Simulation summary

Ba₈Zn₇Tc(CO₃)₈F₁₆ (space group P6̄) | PBE0 (remark: the magnetic order is undecided) | largest atomic moment: 1.80 μB | magnetisation: 0.04 T